Computed values

crystal & space group & method & remark & result \\
\hline
Na2CuF4 & P21/c & GW (G0W0@r²SCAN) & - & distance between the two spins' valence tops 0.55 eV; distance between the two spins' conduction bottoms 1.47 eV; quasiparticle weight at valence top 0.73; quasiparticle weight at conduction bottom 0.72 \\
AlZnRh$_{2}$ & Fm$\bar{3}$m & r2SCAN & - & absorption of a small sphere in water (400 to 700 nm) 18 μm²/μm³; absorption of a small sphere in water (700 to 1350 nm) 7.7 μm²/μm³ \\
CuNi$_{8}$Ca$_{3}$ & R3m & r2SCAN & - & states at the Fermi level 0.67 per eV per atom \\
ErZnTl & P63/mmc & r2SCAN & 4f levels left out & theoretical band gap with spin-orbit coupling 0.00 eV \\
CsAuBr2Cl6 & No. 1 & r²SCAN+rVV10 & - & electrons per atom (filled shells, Cs 5p) 6.0; band centre from the valence band top (filled shells, Cs 5p) -6.56 eV; electrons per atom (filled shells, Au 5d) 9.0; band centre from the valence band top (filled shells, Au 5d) -3.90 eV; electrons per atom (filled shells, Br 4p) 4.9; band centre from the valence band top (filled shells, Br 4p) -1.90 eV \\
ordered Rb$_{0.5}$K$_{0.5}$ZnAs & P$\bar{3}$m1 & HSE06 & - & theoretical least direct gap 1.16 eV; theoretical band gap with spin-orbit coupling 1.08 eV \\
C$_{20}$H$_{11}$ClN$_{2}$O$_{3}$ & P$\bar{1}$ & r²SCAN+rVV10 & - & electron density of states mass 4.6 m_e; effective density of conduction states at 300 K 2.4e+20 per cm³; distance to the next conduction band 0.39 eV; hole mass 16 m_e; hole density of states mass 8.9 m_e; effective density of valence states at 300 K 6.7e+20 per cm³ \\
FeVSe2 & P-4m2 & r²SCAN+rVV10 & - & log moment slope with log volume 0.48; hydrostatic bulk modulus 26.3 GPa \\
Rh$_{2}$CaSi$_{2}$ & I4/mmm & r2SCAN & - & interband ε2 (0.5 eV) 23; interband ε2 (0.75 eV) 30; interband ε2 (1 eV) 28; interband ε2 (1.25 eV) 18; interband ε2 (1.5 eV) 21; interband ε2 (2 eV) 15 \\
C$_{13}$H$_{10}$BF$_{2}$N$_{3}$ & Cc & r²SCAN+rVV10 & - & theoretical least direct gap 1.90 eV \\
SrCa4Cu2N4 & P4/ncc & r2SCAN & - & electron mass (in the ab plane) 0.75 m_e; electron mass (along c) 1.2 m_e \\
ScCoGe2 & Pbam & r2SCAN & - & nearest neighbours (Co–Ge) 2.36 Å; nearest neighbours (Sc–Ge) 2.70 Å \\
ScHgBr$_{3}$ & R$\bar{3}$ & r²SCAN+rVV10 & - & energy above hull 94 meV/atom; cohesive energy 3.35 eV/atom; density 4.67 g/cm³; formation energy with spin-orbit coupling -1.448 eV/atom \\
FeTbSi & P4/nmm & r2SCAN & - & reflectance (450 nm) 43 %; reflectance (550 nm) 44 %; reflectance (633 nm) 48 %; reflectance (650 nm) 49 % \\
Al$_{2}$Y$_{6}$Sb & Immm & r2SCAN & - & states at Fermi level with spin-orbit coupling 0.67 per eV per atom \\
SnRh$_{3}$ & I4/mmm & r2SCAN & - & volume 15.1 Å³/atom \\
CrAsTe & Pca2$_{1}$ & r2SCAN & - & sizes of spin moments (with spin-orbit coupling, Cr) 2.99 μB; sizes of spin moments (with spin-orbit coupling, As) 0.16 μB; net spin moment (with spin-orbit coupling) 3.00 μB per formula unit \\
Ga$_{2}$V$_{3}$NbC$_{2}$ & P3m1 & r2SCAN & - & electrons per atom (filled shells, Nb 4d) 4.1; band centre from the Fermi level (filled shells, Nb 4d) -3.27 eV; electrons per atom (filled shells, V 3d) 3.9; band centre from the Fermi level (filled shells, V 3d) -2.63 eV; electrons per atom (filled shells, Ga 4s) 1.2; band centre from the Fermi level (filled shells, Ga 4s) -6.52 eV \\
ordered In$_{0.5}$Ga$_{0.5}$CrO$_{3}$ & R3 & r²SCAN+U & - & energy of formation -2.17 eV/atom \\
Mn$_{6}$Ta$_{5}$Hf & Cmmm & r2SCAN & - & reflectance (450 nm) 60 %; reflectance (550 nm) 58 %; reflectance (633 nm) 57 %; reflectance (650 nm) 57 % \\
SnPt$_{3}$La & P4mm & r2SCAN & - & field gradient Vzz (La) 6.18 ×10²¹ V/m²; field gradient's asymmetry (La) 0.00; quadrupole coupling size (La) 30.8 MHz; highest NQR line (La) 6.59 MHz; field gradient Vzz (Sn) -13.8 ×10²¹ V/m²; field gradient's asymmetry (Sn) 0.00 \\
Hg$_{3}$S$_{2}$ & Fdd2 & r2SCAN & - & r2SCAN gap without the coupling 1.72 eV \\
PuNp$_{2}$Tl$_{2}$S$_{6}$ & C2/m & r²SCAN+rVV10 & - & nearest neighbours (Pu–S) 2.74 Å; nearest neighbours (Np–S) 2.76 Å; nearest neighbours (Tl–S) 3.23 Å \\
NiTeSe & P3m1 & r²SCAN+rVV10 & - & bulk modulus 61 GPa \\